Calculated properties

When a Ga atom (neighbours O at 1.78, 1.83 and 1.87 Å; nearest metal Ga at 2.83 Å; 2.29 Å from the defect) at an O vacancy holding one H (charge 0; as H on metal; the missing O was bonded to 2 Ga and 1 Zn; nearest metals Zn at 1.9 Å, Ga at 1.9 Å, Ga at 2.3 Å, Zn at 3.3 Å and Ga at 3.3 Å) in amorphous gallium-zinc oxide (1:1 Ga:Zn) is calculated with r2SCAN meta-GGA (remark: not checked against measurements; a learned potential made the glass; this method's Ga and In couplings were 30 to 70% too small in two measured radicals; the isotropic part lacks core polarization; this form is never the stable one in HSE06), the A_iso(⁶⁹Ga) is 493 MHz, the gallium-69 principal hyperfine value of least magnitude is 444 MHz, the intermediate-magnitude principal value of the ⁶⁹Ga hyperfine tensor is 446 MHz and the ⁶⁹Ga hyperfine principal value (largest in magnitude) is 590 MHz.